DFT results

| compound | space group | case | functional | result |
|---|---|---|---|---|
| Sr2MgCd3 | Cm, #8 | - | r²SCAN | density of electronic states g(E) within roughly 0.2 eV on either side of the Fermi level 0.629 states/eV per atom; G_Hill 15.16 GPa; VRH Young's modulus 39.41 GPa; ν (Hill average) 0.299; polycrystalline longitudinal sound velocity 3.250 km s⁻¹; polycrystalline transverse sound velocity 1.739 km s⁻¹ |
| Ba3Al2In4 | C2/m, #12 | keeping the Sr3Al2In4 lattice | GGA-PBEsol | density of electronic states g(E) within roughly 0.2 eV on either side of the Fermi level 0.498 states/eV per atom |
| Ga6AlBN4As4 | P1, #1 | - | r²SCAN | lattice constant a 6.714 angstrom; unit-cell edge length b 6.776 angstrom; c-axis length 7.048 angstrom; density ρ 5.417 g/cc; mean nearest-neighbour distance 1.976 angstrom; shortest bond length from Al to its first coordination sphere 1.857 angstrom |
| Mo2SSeTe2 | P3m1, #156 | - | TASK | computed band gap 0.00 eV |